DFT results

## GeSSe, sheet, +2% biaxial strain in its plane
MACE-MPA-0 (machine-learned potential) results
E(ε) − E(0): 7.917 meV/atom
mean in-plane stress (σ_xx + σ_yy)/2 (negative in compression): 1.677 N/m

## K2TaNbO6 in P4/mmm, +5.4% shear strain between [001] and [100]
PBEsol0 results
remark: doubtful: it includes the strain energy of another functional's geometry
E(ε) − E(0): 11.91 meV/atom

## trigonal Ca2AsCl in P3m1, +1.5% biaxial strain in the (0001) plane
PBE+D3 results
E(ε) − E(0): 2.841 meV/atom
⟨σ_∥⟩ (tension positive): 0.995 GPa

## tetragonal Ba2TaSnO6 in P4/mmm, +4.5% biaxial strain in the (001) plane
SevenNet-0 (machine-learned potential) results
E(ε) − E(0): 49.61 meV/atom
⟨σ_∥⟩ (tension positive): 11.43 GPa